Computed values

crystal & system & theory & remark & result \\
\hline
Be and Zr co-doped wurtzite GaN (4.17% and 4.17% of cation sites, respectively) & 0 GPa, one Ga44Be2Zr2N48 quasirandom supercell, lowest of the unconstrained ferroelectric switching paths found, 48 formula units & HSE06 on r²SCAN+rVV10 geometries & - & calculated band gap (at the transition state) 3.13 eV \\
gaseous BCl2(iPr-amd)⁺ & doublet, cation of: dichloro(N,N'-diisopropylacetamidinato)borane & ωB97X-D3(BJ) & - & Hirshfeld charge on the B atom 0.14 e; Hirshfeld charge on each Cl atom -0.07 e; Hirshfeld charge on the N,N'-diisopropylacetamidinato ligand 1.01 e; Hirshfeld spin population on the B atom 0.02; Hirshfeld spin population on each Cl atom 0.02; Hirshfeld spin population on the N,N'-diisopropylacetamidinato ligand 0.94 \\
MoO2Cl2 adsorbed at 4.0 N(CH3)2 nm⁻² precoverage on the Si-terminated tetragonal MoSi2(112) surface & cell cross-section 1.24 nm^2 & optB88-vdW//rev-vdW-DF2 & the same calculation in rev-vdW-DF2 missed its lab check on clean surfaces; the surface itself rearranges; it may split as it lands & adsorption energy (negative if bound) -2.81 eV \\
amorphous gallium-zinc oxide (1:2 Ga:Zn) & Ga atom (bonded to 4 O; 3.10 Å from the defect) at an O vacancy (charge +2; the missing O was bonded to 1 Ga and 2 Zn; nearest metals Zn at 1.8 Å, Ga at 1.9 Å, Zn at 2.2 Å, Ga at 3.1 Å and Zn at 3.4 Å) & r2SCAN & such values missed their lab check; a learned potential made the glass; includes a lasting rearrangement of the glass; the sign means little, as η is near 1 & quadrupole coupling C_Q of ⁷¹Ga 15.3 MHz; field-gradient asymmetry η 0.98 \\